Calculations on La2Pt3Pd3 in P-4m2 (+1% biaxial strain in the (100) plane) with DFT (PBEsol) yield a calculated band gap of 0.00 eV.